DFT results

Task: estimate the HSE06 result for rhombohedral BeHgZn2Se4 (R3m) (under uniaxial strain of +1% in the [0001] direction).
Answer: theoretical smallest direct gap 1.265 eV

Task: estimate the HSE06 result for cubic MgBe3Se4 (P-43m) (-1.5% isotropic strain within the (001) plane).
Answer: theoretical smallest direct gap 3.506 eV, hole mass (harmonic mean over directions) 0.442 m_e, energy relative to the unstrained cell 3.372 meV/atom and mean in-plane stress, positive in tension -1.746 GPa

Task: estimate the HSE06+D3(BJ) result for monoclinic C7H4NiO2S7 (C2/c).
Answer: theoretical smallest direct gap 0.909 eV and hole mass (harmonic mean over directions) 3.422 m_e

Q: What does HSE06 give for BaSrAl4S8 (C222) (+1% biaxial strain in the (100) plane)?
A: The theoretical smallest direct gap is 4.918 eV, the energy relative to the unstrained cell is 0.945 meV/atom and the mean in-plane stress, positive in tension is 0.663 GPa.